| crystal | space group | case | functional | result |
|---|---|---|---|---|
| YNi4As2 | P4_2/mnm | (1 0 0) surface plane, terminated by half a layer of Y over Ni | r2SCAN | surface relaxation Δz of the outer Y atoms (relative to the slab center, outward positive) -0.27 angstrom |
| Zn4B6O12Se | I-43m | (110) surface, ending in half a plane of B over 2 O | r2SCAN | surface relaxation Δz of the outer B atoms (relative to the slab center, outward positive) -0.09 angstrom |
| ZrI3 | P63/mcm | (10-10) surface, ending in I over ZrI | r2SCAN+rVV10 | surface relaxation Δz of the outer I atoms (relative to the slab center, outward positive) 0.02 angstrom |
| Zr3PbO | Cmcm | (1 3 0) surface plane, terminated by Pb over 3 Zr | r2SCAN | surface relaxation Δz of the outer Pb atoms (relative to the slab center, outward positive) 0.25 angstrom |
| Co5Ni4 | I4/mmm | (1 0 0) surface plane, terminated by Co2Ni over CoNi2 | r2SCAN | surface relaxation Δz of the outer Co atoms (relative to the slab center, outward positive) -0.13 angstrom; surface relaxation Δz of the outer Ni atoms (relative to the slab center, outward positive) -0.07 angstrom |
| CaPtAl | Pnma | (0 0 1) surface plane, terminated by Ca over Pt | r2SCAN | surface relaxation Δz of the outer Ca atoms (relative to the slab center, outward positive) 0.12 angstrom |
| Pb2PdBr6 | P2_1/c | (0 0 1) surface plane, terminated by Br over Br and Pb | r2SCAN+rVV10 | surface relaxation Δz of the outer Br atoms (relative to the slab center, outward positive) 0.15 angstrom |
| Ba3(AsO4)2 | R-3m | (10-11) surface plane, terminated by half a layer of Ba over Ba and O | r2SCAN | surface relaxation Δz of the outer Ba atoms (relative to the slab center, outward positive) -0.47 angstrom |
| MgCd2Te3 | Cc | (0 1 0) surface plane, terminated by MgCdTe2 over Cd2Te2 | r2SCAN+rVV10 | surface relaxation Δz of the outer Te atoms (relative to the slab center, outward positive) 0.22 angstrom; surface relaxation Δz of the outer Cd atoms (relative to the slab center, outward positive) -0.57 angstrom; surface relaxation Δz of the outer Mg atoms (relative to the slab center, outward positive) -0.54 angstrom |
| YRh2Ge2 | I4/mmm | (101) surface, ending in half a plane of Y over Rh | r2SCAN | surface relaxation Δz of the outer Y atoms (relative to the slab center, outward positive) -0.34 angstrom |
| CrMoF6 | R-3 | (11-20) surface plane, terminated by F over F and F | r2SCAN+U | surface relaxation Δz of the outer F atoms (relative to the slab center, outward positive) -0.14 angstrom |
| YPt2B2C | I4/mmm | (0 0 1) surface plane, terminated by half a layer of Pt over B | r2SCAN | surface relaxation Δz of the outer Pt atoms (relative to the slab center, outward positive) -0.24 angstrom |
| BaCrSeO6 | C2 | (10-1) surface, ending in O over BaCrSeO3 | r2SCAN | surface relaxation Δz of the outer O atoms (relative to the slab center, outward positive) 0.31 angstrom |
| ordered Cd0.5Zn0.5Te | I-42d | (1 0 1) surface plane, terminated by half a layer of Te over Zn | r2SCAN+rVV10 | surface relaxation Δz of the outer Te atoms (relative to the slab center, outward positive) 0.19 angstrom |
| delafossite YbAgO2 | - | (01-12) surface plane, terminated by O over YbAg | r2SCAN | surface relaxation Δz of the outer O atoms (relative to the slab center, outward positive) -0.16 angstrom |
| Ca3Ga2N4 | C2/c | (100) surface, ending in half a plane of Ca over CaN | r2SCAN | surface relaxation Δz of the outer Ca atoms (relative to the slab center, outward positive) -0.12 angstrom |
| C30H28Co2N6O10 | P-1 | (0 0 1) surface plane, terminated by N over 2 H | r2SCAN+rVV10 | surface relaxation Δz of the outer N atoms (relative to the slab center, outward positive) 0.20 angstrom |
| BaCa2Mg9 | R-3m | (01-12) surface plane, terminated by 3 Mg over Ca | r2SCAN | surface relaxation Δz of the outer Mg atoms (relative to the slab center, outward positive) -0.12 angstrom |
| Ni6Si2B | P-62m | (10-10) surface plane, terminated by Ni over Si | r2SCAN | surface relaxation Δz of the outer Ni atoms (relative to the slab center, outward positive) -0.13 angstrom |
| zircon ScVO4 | - | (1 0 1) surface plane, terminated by Sc over 2 O | r2SCAN | surface relaxation Δz of the outer Sc atoms (relative to the slab center, outward positive) -0.41 angstrom |
| Hf2Pt3 | I4/mmm | (1 0 1) surface plane, terminated by half a layer of Pt over Pt and Hf | r2SCAN | surface relaxation Δz of the outer Pt atoms (relative to the slab center, outward positive) -0.30 angstrom |
| HoPd2Ge2 | I4/mmm | (1 0 3) surface plane, terminated by Pd over Ge | r2SCAN | surface relaxation Δz of the outer Pd atoms (relative to the slab center, outward positive) -0.43 angstrom |
| Heusler Ni2FeGa | - | (1 1 0) surface plane, terminated by Ni2FeGa over Ni2FeGa | r2SCAN | surface relaxation Δz of the outer Ni atoms (relative to the slab center, outward positive) -0.13 angstrom; surface relaxation Δz of the outer Fe atoms (relative to the slab center, outward positive) 0.04 angstrom; surface relaxation Δz of the outer Ga atoms (relative to the slab center, outward positive) 0.14 angstrom |
| OsBr4 | Pbca | (001) surface, ending in 2 Br over Os | r2SCAN+rVV10 | surface relaxation Δz of the outer Br atoms (relative to the slab center, outward positive) 0.01 angstrom |
| Ba8IrO2 | C2/m | (1 1 0) surface plane, terminated by Ba over Ba and O | r2SCAN+rVV10 | surface relaxation Δz of the outer Ba atoms (relative to the slab center, outward positive) -0.03 angstrom |
| ZnHfN2 | I4_1/amd | (0 0 1) surface plane, terminated by N over ZnHf | r2SCAN | surface relaxation Δz of the outer N atoms (relative to the slab center, outward positive) 0.03 angstrom |
| YFeSi | P4/nmm | (0 0 1) surface plane, terminated by Y over Si | r2SCAN | surface relaxation Δz of the outer Y atoms (relative to the slab center, outward positive) -0.06 angstrom |
| Sr6CaZr(BO3)6 | R-3 | (3-2-12) surface plane, terminated by O over O | r2SCAN | surface relaxation Δz of the outer O atoms (relative to the slab center, outward positive) -0.66 angstrom |
| CuZrF6 | P-1 | (0 1 0) surface plane, terminated by F over 2 F | r2SCAN | surface relaxation Δz of the outer F atoms (relative to the slab center, outward positive) -0.04 angstrom |
| SrPd2P2 | I4/mmm | (101) surface, ending in half a plane of Sr over Pd | r2SCAN | surface relaxation Δz of the outer Sr atoms (relative to the slab center, outward positive) -0.11 angstrom |
| SrMg2MnN4 | Pmn2_1 | (1 1 0) surface plane, terminated by Sr over N | r2SCAN | surface relaxation Δz of the outer Sr atoms (relative to the slab center, outward positive) 0.14 angstrom |
| FeTaO4 | P2/c | (0 1 0) surface plane, terminated by 2 O over Fe | r2SCAN+U | surface relaxation Δz of the outer O atoms (relative to the slab center, outward positive) -0.01 angstrom |